PBE0@PBE run on Al3BP4 (Cm), (010) surface, 9.3 Å film finished: calculated minimum direct energy gap = 2.982 eV
DFT (PBEsol) run on SiO2 (I-4m2), neutral O vacancy (site 3 of 3), 30-atom cell, O-rich finished: formation energy E_f = 5.77 eV
PBE+D3(BJ) run on WMoO4 (P-6m2), neutral O vacancy (next to 3 Mo), 24-atom cell finished: average nearest-neighbor outward relaxation at the defect site = -0.009 Å, largest host-atom relaxation distance = 0.039 Å
rev-vdW-DF2 run on Sc2Ge2Te5 (P-3m1, #164), Br on the Te site (next to 6 Ge), 1 in every 20 substituted finished: calculated largest Eg near the Fermi energy = 0.652 eV, calculated energy gap between occupied and unoccupied states = 0.000 eV
MACE-MPA-0 (machine-learned potential) run on HfGeO4 (100) (Cmmm, #65), film thickness 9.7 Å finished: E_surf = 0.76 J m⁻²
revTPSS run on AlAgMn2 (P4/mmm, #123), Cu on the Mn site, doped with 25% copper (remark: not the ground state) finished: average DOS within approximately ±0.4 eV of the Fermi level = 0.647 states/eV per atom, spin polarisation near the Fermi level = -43.42 %, total spin moment per cell = 9.068 μ_B, largest local spin magnetic moment μ_spin = 3.315 μ_B
DFT (LDA) run on VAlC2 (10-10) (P63mc, #186), film thickness 11.4 Å (remark: doubtful) finished: WF = 5.42 eV
DFT (r2SCAN) run on Ga2SbBi (11-20) (R3m, #160), film thickness 11.2 Å finished: electron affinity χ = 4.08 eV